First-principles data

| crystal | space group | theory | mean electron mass [m_e] |
|---|---|---|---|
| LiTaPtZn | F$\bar{4}$3m, #216 | GGA-PBEsol | 0.33 |